ordered MgHfPt2Sb1.5As0.5 [C2, monoclinic]
functional: optB88-vdW
remark: doubtful: it includes the strain energy of another functional's geometry
formation energy from the elements: -0.76 eV atom⁻¹

Ga2AlAsTe3 [Cm, monoclinic]
functional: HSE
formation energy from the elements: -0.46 eV atom⁻¹

FeCoNi2 [P-3m1, trigonal]
functional: optB88-vdW
remark: doubtful: it includes the strain energy of another functional's geometry
formation energy from the elements: 0.01 eV atom⁻¹

Sc3PdAl3Si2 [P-62m, hexagonal]
functional: HSE
remark: doubtful: it includes the strain energy of another functional's geometry
formation energy from the elements: -0.89 eV atom⁻¹

In3Al6BC2 [C2/m, monoclinic]
functional: DFT-LDA
remark: doubtful: it includes the strain energy of another functional's geometry
formation energy from the elements: 0.06 eV atom⁻¹

Zr8Cu2FeNi [P422]
functional: DFT-LDA
formation energy from the elements: -0.21 eV atom⁻¹

Ba2ZnO3 [C2/c, monoclinic]
functional: GGA-PBEsol
formation energy from the elements: -2.33 eV atom⁻¹

ordered W0.8Mo0.2S1.2Te0.8 [Cm, monoclinic]
functional: r2SCAN+D3(BJ)
formation energy from the elements: -0.63 eV atom⁻¹

Pt4Cu5Ge [P-1, triclinic]
functional: PET-OMat-S (machine-learned potential)
formation energy from the elements: -0.22 eV atom⁻¹

Sc2SnO2 [I4/mmm, tetragonal]
functional: MACE-MPA-0 (machine-learned potential)
formation energy from the elements: -2.58 eV atom⁻¹

Ti4Cu9Ag3 [Pm-3m, cubic]
functional: r²SCAN
formation energy from the elements: 0.00 eV atom⁻¹

Hg2Zn4S2TeSe3 [Cm, monoclinic]
functional: MACE-MPA-0 (machine-learned potential)
formation energy from the elements: -0.49 eV atom⁻¹

Mg2CdSe3 [Cc, monoclinic]
functional: HSE
formation energy from the elements: -1.20 eV atom⁻¹

Ba3AsPO2Se6 [P3m1, trigonal]
functional: vdW-DF-C09
formation energy from the elements: -1.47 eV atom⁻¹

Ca3In3Sn2 [Cmcm, orthorhombic]
functional: BEEF-vdW
remark: doubtful: it includes the strain energy of another functional's geometry
formation energy from the elements: -0.39 eV atom⁻¹

Hf2Zr2S5O [Cm, monoclinic]
functional: MACE-MPA-0 (machine-learned potential)
formation energy from the elements: -1.79 eV atom⁻¹